Calculated properties

Task: estimate the HSE06 result for interstitial oxygen near the SiO₂-on-Si₀.₇₅Ge₀.₂₅(110) interface, Si₀.₇₅Ge₀.₂₅ strained to Si (within amorphous SiO₂, 3.3 Å off interface 1, attached to 2 Si in charge state q = 0, to 2 Si in charge state q = -2) (remark: one site in one model; one charge is only metastable; its rebonding leaves an atom further out short of a bond; not converged with the cell's size; this method missed its lab check).
Answer: transition level above valence band of Si0.75Ge0.25 (-1/-2) 0.98 eV, transition level below conduction band of Si0.75Ge0.25 (-1/-2) -0.09 eV, transition level above valence band of amorphous SiO2 (-1/-2) 4.80 eV and transition level below conduction band of amorphous SiO2 (-1/-2) 2.67 eV

Task: estimate the HSE06 result for interstitial H near the interface of pseudomorphic Si on Si0.75Ge0.25(001) (depth 6.8 Å in Si (interface 1), bonded to 2 Si in charge state +1 and to 1 Si in charge state -1) (remark: one site in one model; its depth differs with its charge; this method missed its lab check).
Answer: transition level above valence band of Si0.75Ge0.25 (+1/-1) 0.58 eV, transition level below conduction band of Si0.75Ge0.25 (+1/-1) 0.43 eV, transition level above valence band of Si (+1/-1) 0.74 eV and transition level below conduction band of Si (+1/-1) 0.24 eV

Task: estimate the TASK result for V_O near the interface of HfO₂/SiO₂ on Si₀.₇₅Ge₀.₂₅(001) pseudomorphically strained to Si (1.3 Å deep in a-SiO₂ from interface 1 (top (001) surface of Si₀.₇₅Ge₀.₂₅), 2-fold Si-coordinated site) (remark: one site in one model; one charge is only metastable; not converged with the cell's size; the same calculation in HSE06 missed its lab check).
Answer: transition level above valence band of Si0.75Ge0.25 (+2/+1) -0.23 eV, transition level above valence band of Si0.75Ge0.25 (+2/0) -0.88 eV and transition level above valence band of Si0.75Ge0.25 (+1/0) -1.54 eV